First-principles data

- 3-layer H-phase MoTe2 with the stacking sequence AbA-CaC-AbA, stacking written from the bottom layer up, anion sites capitalized: LDA (remark: not checked against measurements) lattice constant set equal to that of the freestanding monolayer 3.465 Å, potential step (top vacuum minus bottom vacuum) 0.0 mV, vertical electric polarisation P_2D (upwards taken as positive) 0.000 pC/m
- dissociation of adsorbed CH2ICHO into adsorbed CH2ICH and O on Ru(0001): harmonic transition-state theory on optB88-vdW//rev-vdW-DF2 (remark: the same calculation in rev-vdW-DF2 missed its lab check on barriers; further bonds break past the saddle) log10(k1/s⁻¹), forward step, T = 200 °C -1.4, log10(k1/s⁻¹), forward step, T = 300 °C 1.2, log10(k1/s⁻¹), forward step, T = 400 °C 3.0, 300 °C reverse rate constant per site at unit coverages, log10(k/s⁻¹) -7.6, log10 of the probability of reaction per surface impingement from the gas at 300 °C -0.1
- 4H-carborundum, F(i)-B(C) complex, 4H polytype, charge +1, spin 1/2, on the quasi-cubic site of C, about Cs symmetry, nucleus: Si with 3 C at 1.84 to 1.87 Å and 1 B at 2.08 Å, 2.08 Å from the atom with the most spin: HSE06 (remark: the isotropic part lacks core polarization) weakest principal silicon-29 hyperfine coupling -1.67 MHz, middle principal silicon-29 HFC value by magnitude -3.03 MHz, silicon-29 hyperfine interaction along the principal axis of strongest coupling -91.9 MHz
- gas-phase dissociation AlMe2(SH)⁺ → AlMe2 + SH⁺: ωB97M-V//ωB97X-D3(BJ) (remark: not checked against measurements) D(0 K) 5.46 eV
- a-SiO2 with CH3 bonded to surface Si at 4.1 groups/nm², surface Si atom (bonded to 2 O and C, and to Cl of the adsorbate; 1.9 Å below the adsorbate-free surface's top heavy atom) beside reacted HfCl4 (split into Cl3Hf (on O) and Cl (on Si)), adsorption density 0.69 nm⁻²: PBEsol ΔSCF on r²SCAN+rVV10 geometries (remark: its lab check passed, but had no case like this; one small patch, and a learned potential made the glass; other products may be lower) Si 2p3/2 binding energy (referenced to the vacuum level of the adsorbate-free surface, calibrated to one measured line) 107.39 eV, Si 2p3/2 binding energy shift relative to the substrate peak -0.45 eV
- splitting of CHNH2* into NH2* + CH* on the mixed aluminum/cobalt-terminated CoAl(110) surface: RPBE//rev-vdW-DF2 (remark: not checked against measurements) reaction energy E_rxn, non-interacting separate adsorbates -0.58 eV
- glassy Si4O5N2, one NO molecule, solute at rest in its lowest-energy site in one amorphous cell, centred 2.94 Å from the nearest atom of the solute-free host, minimum solute–host separation r(N–O) = 2.77 Å: r²SCAN+rVV10 (remark: a learned potential made the glass; the search can miss sites where the gas takes an electron or reacts) highest harmonic normal-mode frequency of the gas species with the glass network fixed 1970 cm^-1, 2nd highest harmonic frequency of the guest (host atoms fixed) 170 cm^-1, ω_harm of the guest (3rd highest mode, fixed host) 120 cm^-1, 4th highest harmonic frequency from the guest-only partial Hessian 90 cm^-1, 5th highest harmonic frequency from the guest-only partial Hessian 80 cm^-1, 6th highest harmonic frequency from the guest-only partial Hessian 60 cm^-1
- cristobalite-like germanium(IV) selenide [I-42d, tetragonal], W(Ge): DD-RSH-CAM 0–0 transition energy for electron capture starting from charge state +1 1.66 eV, relaxation energy E_rel (electron capture, initial charge +1) 0.31 eV, average phonon energy ⟨ħω⟩ for electron trapping at a defect of charge +1 26 meV, S (Huang–Rhys, lower bound) for e⁻ capture at q = +1 11.8, classical electron capture barrier for charge state +1 1.47 eV, vertical emission energy for radiative electron capture by the +1 state 1.35 eV
- the gas-phase dissociation TaOCl2⁺ → TaOCl⁺ + Cl: ωB97M-V//ωB97X-D3(BJ) (remark: not checked against measurements) D(0 K) 4.49 eV
- free-standing (101) slab of tetragonal (P42/nmc) HfO2 with 6 cation layers, indexed with a = 3.6 Å, b = 3.6 Å, c = 5.2 Å, no adsorbates, Ca-doped in the second cation layer, 1 Ca on Hf sites and 1 O vacancy per 45 Å² cell: LDA on r²SCAN+rVV10 geometries (remark: the same calculation in r2SCAN+rVV10 missed its lab check; the doped film is only metastable; the doped film is only metastable with the dopants in the middle) segregation energy from the film's middle (negative if favorable) -0.844 eV per Ca
- fluorine substituting for oxygen in amorphous InGaZnO4 with a low density of 4.75 g/cm³, threefold O site in the pristine host with Ga at 1.82 Å and In at 2.06 and 2.11 Å, EF = EC, ½F2 and ½O2 as references: HSE06 (remark: a learned potential made the glass; not checked against measurements; one site in one model; the ion has left its site, so it's more like an interstitial near a neutral vacancy) energy of formation for charge state -1 0.48 eV
- fluorine–xenon neutral-atom pair in isolation, lowest state found, E(AB) − E(A) − E(B): scalar-relativistic r²SCAN (remark: not checked against measurements) interatomic potential energy U(r) at r = 0.5 Å 950.8 eV, interatomic potential energy U(r) at r = 0.6 Å 546.2 eV, interatomic potential energy U(r) at r = 0.7 Å 335.7 eV, interatomic potential energy U(r) at r = 0.8 Å 211.6 eV, interatomic potential energy U(r) at r = 0.9 Å 131.0 eV, interatomic potential energy U(r) at r = 1 Å 79.85 eV
- elementary step CH2CCH2* → CH2CCH* + H* at the Al/Rh-terminated (110) surface of RhAl: harmonic transition-state theory on rev-vdW-DF2 (remark: this method missed its lab check on barriers) log10(k1/s⁻¹), forward step, T = 200 °C 6.3, log10(k1/s⁻¹), forward step, T = 300 °C 7.6, log10(k1/s⁻¹), forward step, T = 400 °C 8.5, 300 °C reverse rate constant per site at unit coverages, log10(k/s⁻¹) 3.8, log10 of the probability of reaction per surface impingement from the gas at 300 °C 0.0
- amorphous TiO2 surface with an OH density of 4.1 nm⁻², reaction O-[C5H13O2Si]* + HfCl4 → O-HfCl3* + [C5H13O2Si]Cl* at a full inhibitor layer of trimethoxy(propyl)silane (bound by Si(nPr)(OMe)3 + H* → SiC5H13O2* + CH4O; 2.0 per nm²), lateral cell area: 1.46 nm²: HSE06-D3(BJ)//r²SCAN+rVV10 (remark: not checked against measurements; one patch of a glass that a learned potential made; the top may be a constrained point on the way into the layer) ETS relative to the separated reactants -0.67 eV
- amorphous In2O3, In atom (neighbours O at 2.12, 2.14, 2.15, 2.18 and 2.18 Å; nearest metal In at 3.18 Å; 2.69 Å from the defect) at interstitial H (charge +1; as a hydroxyl; nearest metals In at 2.7 Å, In at 2.7 Å, In at 2.8 Å, In at 3.1 Å and In at 3.3 Å): LAK on r²SCAN geometries (remark: such values missed their lab check, which had only other elements; a learned potential made the glass; includes a lasting rearrangement of the glass) ¹¹⁵In NMR quadrupolar coupling parameter C_Q 192 MHz, electric-field-gradient (EFG) asymmetry η 0.31
- thermal ALD growth of Rh on Rh(111) from alternating pulses of [Rh(Me-amd)(CO)2] and N2O, doses: 10 Pa for 2 s then 100 Pa for 10 s, with 5 s purges, Me-amd: N,N'-dimethylacetamidinate: a mean-field microkinetic model on optB88-vdW//rev-vdW-DF2 (worse than guessing on published processes) (remark: this model missed its lab check; the model has no sink for the precursor's carbon, so any that stays limits growth; no growth of Rh, with solid C favoured; that may be false, as this functional puts deposition too far uphill) net Rh atom uptake per ALD cycle at 100 °C 0.00 atoms/nm², net Rh atom uptake per ALD cycle at 200 °C 0.00 atoms/nm²
- Mo(NH3)(PF3)5* on the Mo/N-terminated β-Mo2N(001) surface: rev-vdW-DF2 (remark: this method missed its lab check) formation energy relative to Mo(s), HF(g), PH3(g), NH3(g) and H2(g) -10.80 eV
- one W adatom on W(110) with substitutional Pd at x = 0.25 in the first atomic layer: r²SCAN+rVV10 (remark: this method missed its lab check on metal adatoms; the added element's arrangement is assumed) adatom adsorption energy, E_ads = E(slab+atom) − E(slab) − E(atom) -6.734 eV
- reaction Ru(EtCp)2(g) + SiH3N(CH3)2(g) → RuSi(s) + 2 cyclo[C(CHCH3)CHCHCHCH](g) + CH3NCH2(g) + 3 H2(g): CCSD(T) with measured sublimation enthalpies and rev-vdW-DF2's formation energy of the solid reaction enthalpy at 298 K 2.66 eV
- interstitial H in amorphous Ga-Zn oxide (Ga:Zn = 1:5), charge -1, with H bonded to Zn at 1.61 Å, Zn at 1.67 Å, and 2.75 Å from the nearest O: r2SCAN (remark: a learned potential made the glass; this method's wavenumbers just missed their lab check) largest harmonic wavenumber of the hydrogen vibrations 1669 cm^-1, Bader charge of the hydrogen atom -0.39 e
- ZnO (wurtzite), Ca content 25% of cation sites, (0001) film, 0% biaxial strain, one Zn36Ca12O48 SQS: LDA (remark: not checked against measurements) electromechanical coupling coefficient k_t² 20.2 %
- bond scission in adsorbed N2H4 to give 2 NH2* on Cu(111): harmonic transition-state theory on RPBE//rev-vdW-DF2 log10(k1/s⁻¹), forward step, T = 200 °C 3.9, log10(k1/s⁻¹), forward step, T = 300 °C 5.5, log10(k1/s⁻¹), forward step, T = 400 °C 6.6, 300 °C reverse rate constant per site at unit coverages, log10(k/s⁻¹) 0.0, log10 of the probability of reaction per surface impingement from the gas at 300 °C -9.0
- orthorhombic Hf0.5Zr0.5O2 MIM structure (W(001) electrodes, O excess of 6.0 atoms/nm²), O atom (bonded to 2 Hf at 2.06 to 2.18 Å and 1 W at 2.09 Å; 2.0 Å from the defect's centre; 2.1 Å into the orthorhombic Hf0.5Zr0.5O2 from the electrode's outer plane that the polarization points away from) at an O vacancy (3.9 Å into the orthorhombic Hf0.5Zr0.5O2 from the electrode's outer plane that the polarization points away from) in a stack: r²SCAN ΔSCF (remark: atoms' shifts narrowly missed their lab check; one small model of the interface; the stack has a lower, rebuilt form; includes a wider rearrangement of the stack; the oxide's binding energies are probably too high) EB(O 1s) relative to EF, calibrated to one measured peak 530.05 eV
- gas-phase dissociative ionization e⁻ + Rh(acac)(cod) → Rh(acac)⁺ + cod + 2 e⁻, acac: acetylacetonato, cod: 1,5-cyclooctadiene: r²SCAN-D4//ωB97X-D3(BJ) (remark: not checked against measurements) thermochemical threshold Eth(0 K) 10.88 eV